Simulation summary

crystal, space group, case, method, ε_s
MoS8W3, "P-6m2, #187", biaxially strained by -0.75% in the (0001) plane, PBE+D3(BJ), 11.9